Calculated properties

crystal, case, method, remark, segregation energy from a substitutional site in bulk Ir (negative if bound) [eV]
Cu at the Σ11 (113)[1-10] symmetric tilt grain boundary in fcc Ir, "substituting on the most open Ir site, one solute atom per 0.86 nm²", DFT-r2SCAN, this method missed its lab check, -0.13